PBEsol gives the (001) surface of MoSi2-type CuHf$_{2}$ (film thickness 16.8 Å) a work function of 4.02 eV.